Simulation summary

r²SCAN gives D022 Al3Ti(112) with one adsorbed H atom per cell (A = 110 Å² per surface cell) (remark: not checked against measurements) a k∥-conserving fraction of electron reflection of 0.76 and a proportion of electrons scattered into another band on reflection of 0.31.